DFT results

F-43m InP with [Mg_In] = 1.2×10²¹ cm⁻³ (6.25% of In sites), periodic array of neutral dopants, at the undoped r2SCAN+rVV10 lattice
functional: r²SCAN
remark: not checked against measurements
mean normal strain (εxx + εyy + εzz)/3 on freeing the cell: -0.145 %
linear lattice strain per unit dopant concentration: -1.18 Å^3
calculated Eg(strained) − Eg(unstrained) for the dopant-induced lattice strain alone: 0.025 eV

tantalum vacancy defect in the amorphous phase of TaC, mean over sites
functional: RPBE on r²SCAN geometries
remark: not checked against measurements; a learned potential made the glass; sites were chosen for an easy hop of the host's atom
vacancy migration energy by exchange with an adjacent Ta atom: 1.38 eV

[SnF(OH)3(H2O)2] species in an aqueous medium, octahedral, singlet
functional: ωB97M-V/SMD//B3LYP-D4 with no outer waters
Sn IAO atomic charge: 2.01 e
IAO charge on the F ligand: -0.69 e
average IAO charge per hydroxide ligand: -0.56 e
IAO group charge averaged over the water ligands: 0.18 e
most positive IAO partial charge among the hydrogen atoms: 0.444 e

the gas-phase insertion NbCl5 + SiH2 → Nb(SiH2Cl)Cl4
functional: collision theory for hard spheres 5 Å across
remark: not checked against measurements; no saddle was found, and the real rate may be far lower; one step's saddle wasn't found in DFT; may be far slower at low pressure
upper limit to log₁₀ k at 100 °C (high-pressure limit, k in cm³ molecule⁻¹ s⁻¹): -9.4
upper limit to log₁₀ k at 200 °C (high-pressure limit, k in cm³ molecule⁻¹ s⁻¹): -9.3
upper limit to log₁₀ k at 300 °C (high-pressure limit, k in cm³ molecule⁻¹ s⁻¹): -9.3
upper limit to log₁₀ k at 400 °C (high-pressure limit, k in cm³ molecule⁻¹ s⁻¹): -9.2